[r²SCAN+rVV10] hydroxylated monoclinic HfO2(-111), with 2.3 terminal OH and 2.3 bridging OH per nm², surface Hf atom (bonded to 6 O, and to C of the adsorbate; 1.6 Å below the adsorbate-free surface's top heavy atom) beside intact adsorbed hexafluorobutadiene, coverage 0.76 per nm² (remark: a bond of the surface opens): minimum Hf–O bond length = 2.07 Å, distance from Hf to its farthest bonded O neighbor = 2.26 Å, distance from surface Hf to the bonded C atom of the adsorbate = 2.37 Å